{"formula": "Ca₂RhO₄", "sg": "Cmmm, orthorhombic", "xc": "DFT (r2SCAN)", "states at the Fermi level per eV per atom of its element (Ca 3d)": 0.010, "states at the Fermi level per eV per atom of its element (Rh 4d)": 0.65, "states at the Fermi level per eV per atom of its element (O 2p)": 0.11}